At the r²SCAN level, GaCuMg4 [#97] shows a cell volume per atom of 18.9 Å^3/atom.
At the HISS level, Al2CdBa2O6 [#12] shows a lowest ω_opt(Γ) (< 0 if imaginary) of -34.47 cm⁻¹.
According to DD-r2SCANH, Ti3Si4C7 [#160] ((10-10) biaxial strain, ε = +1%) has a theoretical direct gap E_g,dir of 1.893 eV.
According to MACE-MPA-0+D3(BJ) (machine-learned potential), Bi2Cu2O2SSe [#99] has a formation energy from the elements of -0.83 eV per atom.
According to PET-MAD-S 1.6 (machine-learned potential), ZrRb2ClI4Br [#107] has a frequency of the highest optical mode at Γ in the computed cell of 316.4 cm⁻¹.
At the r2SCAN-L level, Al2Hg2MgBa [#164] shows a cell volume per atom of 25.1 Å^3/atom.
According to GGA-PBEsol, TlRb2PO4 [#44] has a theoretical direct gap E_g,dir of 3.819 eV.
At the RS-DDH level, BaSrB2O5 [P1] shows a theoretical bandgap of 7.53 eV.
At the r²SCAN level, zinc-blende cadmium selenide [#216] ((110) biaxial strain, ε = -1%) (remark: without LO-TO splitting) shows a top zone-centre optical mode of 167 cm⁻¹. Experiment gives unstrained CdSe (zincblende, F-43m) a zone-centre TO phonon of 169 cm⁻¹ (300 K).
At the MACE-MPA-0 (machine-learned potential) level, ordered BeS0.2Te0.8 [#160] shows a single-crystal elastic constant C44 of 30.72 GPa, a Poisson's ratio (Voigt–Reuss–Hill average) of 0.271, a polycrystalline longitudinal sound velocity of 4.865 km s⁻¹, a v_t (polycrystal) of 2.725 km s⁻¹ and a Debye temperature (elastic) of 324.8 K.
According to r²SCAN, Ga2Ag6Ca3Sr [#160] has a formation energy from the elements of -0.30 eV per atom.
According to GGA-PBEsol, Cu2BeBrCl3 [#8] has a m_h* (harmonic average over directions) of 1.550 m_e, a Hill shear modulus of 13.66 GPa, a Young's modulus E in the Hill approximation of 35.95 GPa, a frequency of the highest optical mode at Γ in the computed cell of 538.0 cm⁻¹, an alloy formation enthalpy from the I-42m parent compounds BeCu2Cl4 and BeCu2Br4 of 2.347 meV/atom and a Poisson's ratio (Voigt–Reuss–Hill average) of 0.316.
According to GGA-PBEsol, Al3CuNiRu [#38] has a bulk modulus B of 153 GPa.
At the GGA-PBEsol level, Li2MgZnH6 [R3] (at 6 GPa) shows a static dielectric constant of 12.7.
According to GGA-PBEsol, In6GaN2As5 [#160] has a formation energy from the elements of 0.00 eV per atom.
According to SCAN, CdIn2SnO6 [R-3] (remark: doubtful: it includes the strain energy of another functional's geometry) has a formation energy from the elements of -1.69 eV per atom.
According to HSE, Al2In2PAsSb2 [Cm] (-0.5% uniaxial strain along [100]) has a theoretical bandgap of 0.43 eV.
According to TM, WV4Zr [#216] has an electronic density of states near the Fermi level (within about 0.2 eV) of 1.531 states/eV per atom.
According to GGA-PBEsol, InAl3P3As [#25] has a cell volume per atom of 22.2 Å^3/atom.
At the r²SCAN level, MnSiO3 (manganese metasilicate) [#148] (remark: doubtful) shows an effective mass of electrons of 5.15 m_e.
At the vdW-DF3-opt1 level, K2Ca2PAs [P4mm] shows a formation energy from the elements of -0.90 eV per atom.
According to GGA-PBEsol, AlIn3P2Sb2 [#8] has a bulk modulus B of 56 GPa.
At the GGA-PBEsol level, ZnTiO3 (zinc metatitanate) [#36] (+3% uniaxial deformation along [010]) shows a lowest ω_opt(Γ) (< 0 if imaginary) of -25.88 cm⁻¹, an average high-frequency dielectric constant of 6.108 and a static refractive index n(0) averaged over directions of 2.471.
According to PET-OMat-S (machine-learned potential), Ni4ScMg [#216] has a formation energy from the elements of -0.42 eV per atom.